Calculated properties

* polar o-ZrO2 co-doped with cation-site Sc (12.5%) and anion-site F (6.25%), stress-free, one quasi-random Zr28Sc4O60F4 cell, lowest unconstrained path found for polarization reversal in 32 formula units: r²SCAN+rVV10 (remark: not checked against measurements) polarisation switching barrier 44.1 meV per formula unit
* Sr-doped polar orthorhombic ZrO2 (Pca2₁) with Sr on 3.12% of cation sites and charge-compensating vacancies on 1.56% of O sites, (111) film at +3% biaxial strain, one quasi-random Zr31SrO63 cell, uniform polarization reversal with oxygen crossing the cation planes, through Pbcm: HSE06 on r²SCAN+rVV10 geometries (remark: not checked against measurements) polarisation switching barrier 175.8 meV per formula unit
* w-Al0.67Sc0.33N:Ga with Ga at 50% of cation sites, stress-free, one quasi-random Ga24Sc16Al8N48 cell, lowest unconstrained path found for polarization reversal in 48 formula units: r²SCAN+rVV10 (remark: not checked against measurements) polarisation switching barrier 79.4 meV per formula unit
* polar orthorhombic (Pca21) HfO2 with uncompensated vacancies on 1.56% of the O sites, (001) film at -2% biaxial strain, Hf32O63 cell, uniform polarization reversal with oxygen crossing the cation planes, through Pbcm: HSE06 on r²SCAN+rVV10 geometries (remark: not checked against measurements) polarisation switching barrier 159.6 meV per formula unit
* Al-doped polar orthorhombic ZrO2 (Pca2₁) with Al on 12.5% of cation sites and charge-compensating vacancies on 3.12% of O sites, stress-free, one quasi-random Zr28Al4O62 cell, lowest unconstrained path found for polarization reversal in 32 formula units: r²SCAN (remark: not checked against measurements; the polar phase is strongly distorted) polarisation switching barrier 97.4 meV per formula unit
* wurtzite AlN with Ca on 8.33% of the cation sites and Zr on 8.33% of the cation sites, stress-free, one quasi-random Al40Ca4Zr4N48 cell, uniform polarization reversal through the layered hexagonal structure: PBEsol (remark: not checked against measurements) polarisation switching barrier 153.4 meV per formula unit, energy of the switched state referenced to the as-built state, dopants staying on the same sites 14.2 meV per formula unit, switched charge density along c divided by two (Ps) 120.7 μC/cm2
* wurtzite GaN alloyed with Zn and Ti at 12.5% and 12.5% of the cation sites, respectively, stress-free, one quasi-random Ga36Zn6Ti6N48 cell, uniform polarization reversal through the layered hexagonal structure: LDA (remark: not checked against measurements) polarisation switching barrier 321.2 meV per formula unit, energy of the switched state referenced to the as-built state, dopants staying on the same sites -1.4 meV per formula unit, switched charge density along c divided by two (Ps) 133.3 μC/cm2
* Pca2_1 ZrO2:(Y,Ge) with 6.25% Y and 3.12% Ge on the cation sublattice and 1.56% charge-compensating V_O on the O sublattice, stress-free, one quasi-random Zr29Y2GeO63 cell, lowest unconstrained path found for polarization reversal in 32 formula units: PBEsol (remark: not checked against measurements) polarisation switching barrier 26.0 meV per formula unit
* w-Al0.75Sc0.25N:Ga with Ga at 16.7% of cation sites, (0001) film at +2% biaxial strain, one quasi-random Al28Sc12Ga8N48 cell, uniform polarization reversal through the layered hexagonal structure: r²SCAN+rVV10 (remark: not checked against measurements) polarisation switching barrier 206.4 meV per formula unit, energy of the switched state referenced to the as-built state, dopants staying on the same sites 4.5 meV per formula unit
* polar Pca2₁ phase of HfO2 with 9.38 cat.% Ti, stress-free, one quasi-random Hf29Ti3O64 cell, lowest unconstrained path found for polarization reversal in 32 formula units: r²SCAN+rVV10 (remark: not checked against measurements; the saddle is unconfirmed) polarisation switching barrier 53.8 meV per formula unit
* wurtzite GaN with Lu on 16.7% of the cation sites, (0001) film at -2% biaxial strain, one quasi-random Ga40Lu8N48 cell, uniform polarization reversal through the layered hexagonal structure: PBEsol (remark: not checked against measurements) polarisation switching barrier 523.6 meV per formula unit, energy of the switched state referenced to the as-built state, dopants staying on the same sites 2.0 meV per formula unit, switched charge density along c divided by two (Ps) 132.1 μC/cm2
* HfO2 in space group Pca2₁ (No. 29), (011) film at -2% biaxial strain, uniform polarization reversal through the tetragonal structure: r²SCAN+rVV10 (remark: not checked against measurements) polarisation switching barrier 76.6 meV per formula unit, switched charge density along c divided by two (Ps) 58.1 μC/cm2, out-of-plane Ps 41.8 μC/cm2